compound	space group	method	result
Li₃Sr₂CrN₄	C2/c, no. 15	DFT-r2SCAN	theoretical density 4.04 g/cm^3; energy relative to competing phases 14 meV per atom; E_coh 3.96 eV/atom
Mn₄O₃	I222, no. 23	DFT-r2SCAN	theoretical density 4.95 g/cm^3; E_coh 4.65 eV/atom
Sc₃Ni₂Si₃	Cmcm, no. 63	DFT-PBE	theoretical density 4.42 g/cm^3; energy relative to competing phases -1 meV per atom; E_coh 5.33 eV/atom; density of states at the Fermi energy 0.39 per eV per atom
CuHg₂GaTe₄	I4̄2m, no. 121	DFT-r2SCAN	theoretical density 6.95 g/cm^3; E_coh 2.35 eV/atom; density of states at the Fermi energy 0.001 per eV per atom